| Crystal | Case | Method | Remark | Mean bond length ⟨r⟩ of the stretching bonds [Å] | Cartesian IFC between the bonded atoms in the bond direction [eV/Å²] |
|---|---|---|---|---|---|
| otherwise hydrogen-terminated Si(110) surface | band of the antisymmetric B-H stretch of BH2 bonded to Si (one mode per cell) at the reacting site after the step BH3(g) → BH2* + H* (at two bonded surface atoms (bare Si and bare Si)), cell area 1.3 nm² | r2SCAN+rVV10 | the product may have lower forms | 1.192 | 22.3 |